r2SCAN+U run on ZnMnO3 (Pnma) finished: net spin moment = 0.6 μB/atom
r2SCAN+rVV10 run on Cs3KTl2Br6 (C2/m) finished: formation energy per atom = -1.6 eV per atom